Within HSE06 hybrid DFT, Al1 As2 Hf1 Zr5 in Amm2 is found to have a cell volume per atom of 20.1 A^3/atom.